Relaxed structures from a DFT study of ScBr3 adsorbed on Al/Sc-terminated Al3Sc(111) precovered with 16.4 Al per nm²

They can include metastable forms and reference structures, such as a clean host or a free molecule. Learned potentials proposed many of the starting structures, and made any amorphous part.

A slab (Al67Br3Sc17), relaxed in rev-vdW-DF2 with the first 32 atoms held:
87
Lattice="11.5808 0 0 -5.7904 10.0292 0 0 0 27.5" pbc="T T F"
Sc 0 0 6
Al 2.895 0 6
Sc 5.79 0 6
Al 8.686 0 6
Al -1.448 2.507 6
Al 1.448 2.507 6
Al 4.343 2.507 6
Al 7.238 2.507 6
Sc -2.895 5.015 6
Al 0 5.015 6
Sc 2.895 5.015 6
Al 5.79 5.015 6
Al -4.343 7.522 6
Al -1.448 7.522 6
Al 1.448 7.522 6
Al 4.343 7.522 6
Al 1.448 0.836 8.364
Al 4.343 0.836 8.364
Al 7.238 0.836 8.364
Al 10.133 0.836 8.364
Sc 0 3.343 8.364
Al 2.895 3.343 8.364
Sc 5.79 3.343 8.364
Al 8.686 3.343 8.364
Al -1.448 5.85 8.364
Al 1.448 5.85 8.364
Al 4.343 5.85 8.364
Al 7.238 5.85 8.364
Sc -2.895 8.358 8.364
Al 0 8.358 8.364
Sc 2.895 8.358 8.364
Al 5.79 8.358 8.364
Al 0 1.68 10.707
Al 5.786 1.691 10.734
Sc 8.69 1.671 10.735
Al 1.449 4.186 10.74
Al 4.338 4.189 10.732
Sc -0.002 6.696 10.744
Al -4.333 9.183 10.727
Al -1.467 9.194 10.738
Al 1.429 9.199 10.722
Al 4.325 9.187 10.71
Sc 2.89 1.665 10.763
Al -1.455 4.194 10.764
Al 7.24 4.183 10.773
Al -2.899 6.668 10.772
Al 2.878 6.704 10.755
Sc 5.779 6.696 10.753
Sc 5.776 10.019 13.009
Sc 5.759 0.038 13.067
Al -1.39 2.507 13.086
Al 1.429 2.504 13.114
Al 4.342 2.545 13.116
Al 7.25 2.48 13.126
Al 0.022 4.979 13.127
Sc 2.915 5.035 13.114
Al 5.795 5.005 13.128
Al -4.326 7.524 13.13
Al -1.493 7.57 13.136
Al 4.313 7.557 13.146
Al 2.857 10.01 13.084
Al 1.409 7.54 13.214
Al 2.877 0.004 13.267
Sc 8.681 4.966 13.259
Al -1.223 5.979 15.314
Al 7.406 0.662 15.478
Al 0.428 1.46 15.518
Al 2.421 3.183 15.526
Al 1.546 5.9 15.529
Al -5.01 8.713 15.533
Al 4.089 9.745 15.483
Al 4.962 1.649 15.566
Al 4.653 4.471 15.578
Al 6.998 6.084 15.557
Al -0.412 8.632 15.555
Al 9.512 2.562 15.687
Al 7.051 3.396 15.695
Al 4.331 7.035 15.803
Al 2.807 0.379 16.174
Al 0.063 3.912 16.652
Al -2.749 7.743 16.733
Al 2.085 8.283 16.68
Al -2.771 4.831 17.117
Sc -0.133 6.699 17.877
Br 0.423 4.341 19.079
Br 1.828 8.087 19.133
Br -2.145 7.955 19.157

A slab (Al67Br3Sc17), relaxed in rev-vdW-DF2 with the first 32 atoms held:
87
Lattice="11.5808 0 0 -5.7904 10.0292 0 0 0 27.5" pbc="T T F"
Sc 0 0 6
Al 2.895 0 6
Sc 5.79 0 6
Al 8.686 0 6
Al -1.448 2.507 6
Al 1.448 2.507 6
Al 4.343 2.507 6
Al 7.238 2.507 6
Sc -2.895 5.015 6
Al 0 5.015 6
Sc 2.895 5.015 6
Al 5.79 5.015 6
Al -4.343 7.522 6
Al -1.448 7.522 6
Al 1.448 7.522 6
Al 4.343 7.522 6
Al 1.448 0.836 8.364
Al 4.343 0.836 8.364
Al 7.238 0.836 8.364
Al 10.133 0.836 8.364
Sc 0 3.343 8.364
Al 2.895 3.343 8.364
Sc 5.79 3.343 8.364
Al 8.686 3.343 8.364
Al -1.448 5.85 8.364
Al 1.448 5.85 8.364
Al 4.343 5.85 8.364
Al 7.238 5.85 8.364
Sc -2.895 8.358 8.364
Al 0 8.358 8.364
Sc 2.895 8.358 8.364
Al 5.79 8.358 8.364
Al 0.001 1.681 10.725
Al 5.789 1.706 10.71
Al 4.331 4.193 10.699
Al 2.879 6.703 10.732
Al -4.333 9.187 10.718
Al -1.485 9.19 10.72
Al 1.435 9.189 10.705
Al 4.331 9.192 10.691
Sc 2.879 1.678 10.786
Sc 8.685 1.673 10.751
Al -1.461 4.192 10.784
Al 1.438 4.182 10.752
Al 7.253 4.182 10.779
Al -2.892 6.657 10.751
Sc 0.002 6.689 10.782
Sc 5.784 6.689 10.766
Sc 5.757 0.038 12.954
Al 2.848 10.023 13.04
Sc 5.764 9.986 12.985
Al -1.399 2.491 13.122
Al 4.367 2.559 13.057
Sc 2.944 5.043 13.051
Al 5.826 4.988 13.123
Al -4.335 7.533 13.104
Al -1.449 7.539 13.12
Al 4.306 7.557 13.136
Al 0.081 5.042 13.19
Al 2.878 0.009 13.314
Al 1.437 2.47 13.309
Al 7.245 2.494 13.335
Sc -2.857 5.013 13.278
Al 1.424 7.548 13.351
Al 7.189 0.444 15.409
Al 4.649 1.358 15.413
Al 4.419 4.059 15.443
Al -0.731 8.773 15.4
Al 3.865 9.441 15.449
Al -0.291 3.649 15.506
Al -2.913 7.212 15.486
Al 6.283 8.374 15.504
Al 0.211 1.043 15.681
Al 9.162 2.187 15.678
Al 6.608 5.597 15.661
Al 4.089 6.745 15.697
Al 1.913 5.244 15.8
Al -0.543 6.195 15.823
Al 2.259 2.603 16.031
Al 1.672 7.9 16.428
Al -3.144 9.851 16.41
Al 6.705 2.942 16.493
Al -2.659 4.731 16.604
Sc 5.629 0.111 17.906
Br 1.502 8.385 18.939
Br -2.541 9.617 18.894
Br 6.228 2.442 18.954

A slab (Al67Br3Sc17), relaxed in rev-vdW-DF2 with the first 32 atoms held:
87
Lattice="11.5808 0 0 -5.7904 10.0292 0 0 0 27.5" pbc="T T F"
Sc 0 0 6
Al 2.895 0 6
Sc 5.79 0 6
Al 8.686 0 6
Al -1.448 2.507 6
Al 1.448 2.507 6
Al 4.343 2.507 6
Al 7.238 2.507 6
Sc -2.895 5.015 6
Al 0 5.015 6
Sc 2.895 5.015 6
Al 5.79 5.015 6
Al -4.343 7.522 6
Al -1.448 7.522 6
Al 1.448 7.522 6
Al 4.343 7.522 6
Al 1.448 0.836 8.364
Al 4.343 0.836 8.364
Al 7.238 0.836 8.364
Al 10.133 0.836 8.364
Sc 0 3.343 8.364
Al 2.895 3.343 8.364
Sc 5.79 3.343 8.364
Al 8.686 3.343 8.364
Al -1.448 5.85 8.364
Al 1.448 5.85 8.364
Al 4.343 5.85 8.364
Al 7.238 5.85 8.364
Sc -2.895 8.358 8.364
Al 0 8.358 8.364
Sc 2.895 8.358 8.364
Al 5.79 8.358 8.364
Sc 2.885 1.679 10.734
Al 5.778 1.66 10.728
Sc 8.666 1.668 10.745
Al -1.453 4.181 10.714
Al 1.444 4.185 10.716
Al 4.349 4.178 10.723
Al 7.219 4.188 10.728
Al -2.897 6.708 10.728
Al 2.899 6.711 10.744
Al -1.462 9.19 10.744
Al -0.016 1.675 10.762
Sc 0.008 6.691 10.758
Sc 5.792 6.694 10.761
Al -4.368 9.213 10.752
Al 1.457 9.181 10.76
Al 4.333 9.197 10.769
Sc -2.898 5.039 13.036
Al 2.885 0.012 13.125
Al 8.641 0.054 13.145
Al 1.42 2.542 13.139
Al 4.348 2.496 13.116
Al 7.224 2.541 13.115
Al 10.083 2.546 13.071
Al -0.003 5.006 13.093
Sc 2.907 4.985 13.056
Al -4.337 7.548 13.131
Al -1.452 7.505 13.126
Al 4.372 7.477 13.146
Sc -0.032 10.013 13.114
Sc -0.007 0.06 13.242
Al 5.791 5.009 13.178
Al 1.446 7.496 13.226
Al 4.122 9.069 15.293
Al 6.297 1.811 15.537
Al 8.28 3.553 15.544
Al 1.272 4.373 15.463
Al -1.19 5.321 15.52
Al -3.65 6.37 15.549
Al 3.298 6.418 15.547
Al -4.083 8.98 15.533
Al 1.366 9.141 15.522
Al 4.037 0.582 15.577
Al 3.691 3.348 15.581
Al 1.631 1.626 15.728
Al -0.83 2.455 15.652
Al -1.383 8.041 15.759
Al 5.857 4.695 15.984
Al 8.644 1.1 16.667
Al 0.806 6.775 16.705
Al 5.663 7.307 16.721
Al 11.446 0.177 17.099
Sc 3.057 8.332 17.862
Br 8.245 0.636 19.088
Br 5.041 7.037 19.142
Br 1.098 6.959 19.153

A slab (Al67Br3Sc17), relaxed in rev-vdW-DF2 with the first 32 atoms held:
87
Lattice="11.5808 0 0 -5.7904 10.0292 0 0 0 27.5" pbc="T T F"
Sc 0 0 6
Al 2.895 0 6
Sc 5.79 0 6
Al 8.686 0 6
Al -1.448 2.507 6
Al 1.448 2.507 6
Al 4.343 2.507 6
Al 7.238 2.507 6
Sc -2.895 5.015 6
Al 0 5.015 6
Sc 2.895 5.015 6
Al 5.79 5.015 6
Al -4.343 7.522 6
Al -1.448 7.522 6
Al 1.448 7.522 6
Al 4.343 7.522 6
Al 1.448 0.836 8.364
Al 4.343 0.836 8.364
Al 7.238 0.836 8.364
Al 10.133 0.836 8.364
Sc 0 3.343 8.364
Al 2.895 3.343 8.364
Sc 5.79 3.343 8.364
Al 8.686 3.343 8.364
Al -1.448 5.85 8.364
Al 1.448 5.85 8.364
Al 4.343 5.85 8.364
Al 7.238 5.85 8.364
Sc -2.895 8.358 8.364
Al 0 8.358 8.364
Sc 2.895 8.358 8.364
Al 5.79 8.358 8.364
Al 0.002 1.66 10.729
Al 5.786 1.684 10.71
Sc 8.679 1.666 10.732
Al 1.425 4.185 10.75
Al 4.344 4.186 10.697
Al 2.883 6.711 10.721
Al -1.491 9.182 10.725
Al 1.437 9.183 10.714
Al 4.348 9.203 10.734
Sc 2.885 1.684 10.757
Al -1.464 4.195 10.756
Al 7.244 4.171 10.773
Al -2.899 6.659 10.756
Sc -0.004 6.692 10.791
Sc 5.788 6.681 10.751
Al -4.349 9.197 10.763
Al -1.393 2.522 13.002
Sc 2.953 5.064 13.006
Sc -0.059 10.026 12.982
Al 8.625 0.037 13.071
Sc 11.571 0.01 13.143
Al 4.36 2.54 13.067
Al 5.812 4.981 13.133
Al -4.338 7.533 13.112
Al 4.322 7.563 13.108
Al 2.884 0.041 13.237
Al 1.448 2.549 13.201
Al 0.078 5.078 13.229
Al -1.455 7.517 13.172
Al 7.199 2.483 13.275
Sc -2.877 4.986 13.253
Al 1.453 7.558 13.335
Al 7.088 0.3 15.417
Al 9.065 2.07 15.404
Al -0.324 3.378 15.365
Al 3.794 9.303 15.43
Al 4.581 1.259 15.455
Al 4.292 3.908 15.475
Al -2.975 7.048 15.496
Al -0.791 8.646 15.55
Al 3.954 6.578 15.583
Al 6.139 8.158 15.569
Al 1.788 5.041 15.679
Al 6.517 5.429 15.736
Al 2.08 2.353 15.901
Al -0.611 6.018 15.944
Al -3.338 9.733 16.021
Al -0.083 0.808 16.441
Al 6.681 2.795 16.509
Al 8.884 4.536 16.532
Al 1.648 7.745 16.456
Sc 8.552 0.557 17.894
Br 2.021 8.272 18.919
Br 10.928 0.886 18.952
Br 6.768 2.183 18.994
